Simulation summary

Q: What does HISS give for a Nb$_{6}$Mo$_{5}$Mn(001) slab (Immm) (film 6.7 angstroms in thickness)?
A: The density of states within about 0.2 eV of the Fermi level is 0.806 states/eV per atom.

Q: What does r2SCAN+SOC give for a Fr$_{2}$TaCl$_{6}$(111) slab (Fm-3m) (film 6.0 angstroms in thickness)?
A: The density of states within about 0.2 eV of the Fermi level is 1.125 states/eV per atom.

Q: What does PBEsol+SOC give for Ru$_{2}$Co$_{3}$ (Immm)?
A: The density of states within about 0.2 eV of the Fermi level is 1.378 states/eV per atom, the largest spin moment on one atom is 1.588 μB and the largest orbital moment on one atom, in size is 0.078 μB.

Q: What does vdW-DF-cx give for a ScPt$_{2}$Si(010) slab (Cmcm) (film 9.8 angstroms in thickness)?
A: The density of states within about 0.2 eV of the Fermi level is 0.330 states/eV per atom.

Task: estimate the HSE06 result for a (110) surface slab of MgZr$_{2}$Pt (approximately 12 Å thick).
Answer: density of states within about 0.2 eV of the Fermi level 0.494 states/eV per atom

Task: estimate the PBEsol result for a Nb$_{2}$WMo$_{8}$(001) slab (C2/m) (film 6.8 angstroms in thickness).
Answer: density of states within about 0.2 eV of the Fermi level 1.127 states/eV per atom

Task: estimate the optB88-vdW result for a Ru$_{5}$Rh(11-20) slab (P-6m2) (film 8.1 angstroms in thickness).
Answer: density of states within about 0.2 eV of the Fermi level 1.493 states/eV per atom

Q: What does BEEF-vdW give for a Mg$_{4}$AuZn$_{3}$(10-10) slab (R-3m) (film 4.0 angstroms in thickness) (remark: doubtful)?
A: The density of states within about 0.2 eV of the Fermi level is 0.419 states/eV per atom.

Task: estimate the r2SCAN result for a CoCu$_{2}$(001) slab (P2/m) (film 12.3 angstroms in thickness).
Answer: density of states within about 0.2 eV of the Fermi level 0.586 states/eV per atom, spin polarisation near the Fermi level -49.87 % and largest spin moment on one atom 1.982 μB

Task: estimate the HSEsol result for a CaCu$_{2}$Ge(10-10) slab (P6$_{3}$/mmc) (film 7.1 angstroms in thickness) (remark: doubtful).
Answer: density of states within about 0.2 eV of the Fermi level 0.161 states/eV per atom

Task: estimate the r2SCAN+D3(BJ) result for an isolated sheet of BiTeSe$_{4}$ (P2/m) (1L nanosheet).
Answer: density of states within about 0.2 eV of the Fermi level 0.539 states/eV per atom

Q: What does HISS give for RuZn$_{4}$ (I4/m)?
A: The density of states within about 0.2 eV of the Fermi level is 0.193 states/eV per atom.